Computed values

## dicobalt hexacarbonyl tert-butylacetylene adsorbed on fluorinated monoclinic HfO2(-111), with 18.3 F per nm², not dissociated, surface concentration 0.76E14 cm-2
rev-vdW-DF2//r2SCAN+rVV10 results
remark: not checked against measurements; the surface is metastable, as it has a lower form; a bond of the surface opens
adsorption energy (negative if bound): -0.64 eV

## atomic O adsorbed on fluorinated anatase TiO2(101), with 5.2 terminal F and 5.2 bridging F per nm², coverage 0.86 per nm²
ωB97M-V//r2SCAN+rVV10 results
remark: not checked against measurements
adsorption energy (negative if bound): -1.37 eV
adsorption energy (against half a free O2 molecule): 1.31 eV

## Hf(OiPr)4 adsorbed on β-Si3N4(0001) with 6.0 F and 6.0 NH per nm², not dissociated, surface concentration 0.67E14 cm-2
HSE06-D3//r2SCAN+rVV10 results
remark: not checked against measurements; counts from the monomer, though the vapour can be largely dimers
adsorption energy (negative if bound): -1.19 eV

## F2 adsorbed on amorphous SiO2 with 4.1 OH per nm², coverage 0.69 per nm², intact
rev-vdW-DF2//r2SCAN+rVV10 results
remark: the same calculation in r2SCAN+rVV10 missed its lab check; one small patch, and a learned potential made the glass; the surface is metastable, as it has a lower form; at best metastable, as a reacted form is lower in r2SCAN+rVV10
adsorption energy (negative if bound): -0.38 eV

## additional CO on Ir(111) already covered with 5.8 CO/nm², 1.03 nm² of surface per periodic cell
rev-vdW-DF2 results
remark: this method missed its lab check on clean surfaces
adsorption energy (negative if bound): -1.96 eV
change in adsorption energy from the clean surface (positive if weaker): 0.22 eV

## Ni(acac)2 adsorbed on hydroxylated α-Al2O3(0001), with 15.3 bridging OH per nm², coverage 0.73 per nm², intact
rev-vdW-DF2//r2SCAN+rVV10 results
remark: not checked against measurements
adsorption energy (negative if bound): -1.49 eV

## Pt(MeCp)Me3 adsorbed on bare Si(100), with buckled dimers (p(2×2)), not dissociated, surface concentration 0.85E14 cm-2
ωB97M-V//r2SCAN+rVV10 results
remark: the same calculation in r2SCAN+rVV10 missed its lab check; partly dissociated, with a bond stretched by over 18%; at best metastable, as a reacted form is lower in r2SCAN+rVV10
adsorption energy (negative if bound): -1.74 eV

## SiMe3Cl adsorbed on bare monoclinic WO3(001), coverage 0.92 per nm², intact
rev-vdW-DF2//r2SCAN+rVV10 results
remark: not checked against measurements
adsorption energy (negative if bound): -0.62 eV

## CH$_3$CHCH$_2$* on Mo(110)
r2SCAN+rVV10//rev-vdW-DF2 results
remark: the same calculation in rev-vdW-DF2 missed its lab check
adsorption energy (negative if bound): -1.98 eV
formation energy (against CH4(g) and H2(g)): 1.19 eV

## Ru(PhEt)(chd) adsorbed on Ru(10-15), PhEt: ethylbenzene, chd: 1,3-cyclohexadiene
RPBE//rev-vdW-DF2 results
remark: the same calculation in rev-vdW-DF2 missed its lab check; a bond is so stretched that an adsorbate may be little more than its pieces; some starts fell apart, so it may be short-lived
adsorption energy (negative if bound): -2.42 eV
formation energy (against Ru(s), CH4(g) and H2(g)): 14.45 eV

## AlCl3/Ge(111):Cl, with each top-layer Ge bonded to a single Cl, coverage 0.80 per nm², intact
rev-vdW-DF2//r2SCAN+rVV10 results
remark: not checked against measurements; counts from the monomer, though the vapour can be largely dimers
adsorption energy (negative if bound): -0.32 eV

## 4-methylamino-3-penten-2-one adsorbed on bare Cu(111), not dissociated, surface concentration 1.14E14 cm-2
r2SCAN+rVV10 results
remark: this method missed its lab check
adsorption energy (negative if bound): -1.19 eV

## RuCp2 adsorbed on bare monoclinic ZrO2(-111), not dissociated, surface concentration 0.75E14 cm-2
ωB97M-V//r2SCAN+rVV10 results
remark: not checked against measurements
adsorption energy (negative if bound): -1.00 eV

## Al(C2H5)2(acac) adsorbed on Al/Co-terminated CoAl(110), acac: acetylacetonate
RPBE//rev-vdW-DF2 results
remark: the same calculation in rev-vdW-DF2 missed its lab check; the program warned about an electronic state
adsorption energy (negative if bound): 0.62 eV
formation energy (against Al(s), CH4(g), H2O(g) and H2(g)): 8.34 eV

## SiBr$_3$N(CH$_3$)$_2$ adsorbed on C49 TiSi$_2$(021) with Si termination (a < c < b setting)
rev-vdW-DF2 results
remark: this method missed its lab check
adsorption energy (negative if bound): -0.75 eV
formation energy (against CH4(g), NH3(g), SiH4(g), HBr(g) and H2(g)): -1.70 eV

## NH/TiN(100) adsorption system with a bare substrate, not dissociated, surface concentration 0.86E14 cm-2
r2SCAN+rVV10 results
remark: this method missed its lab check; the program warned about an electronic state; a bond of the surface opens
adsorption energy (negative if bound): -3.97 eV

## NH$_3$ on hydroxylated β-Ga$_2$O$_3$(010) carrying 5.8 on-top and 5.8 bridging OH groups per square nanometre, not dissociated, surface concentration 0.73E14 cm-2
r2SCAN+rVV10 results
remark: not checked against measurements
adsorption energy (negative if bound): -1.20 eV

## CH$_3$NHCH$_2$CH$_2$N(CH$_3$)CH$_3$ adsorbed on the (111) facet of CoSi$_2$ with Si as the terminating layer
rev-vdW-DF2 results
remark: this method missed its lab check
adsorption energy (negative if bound): -1.77 eV
formation energy (against CH4(g), NH3(g) and H2(g)): 3.22 eV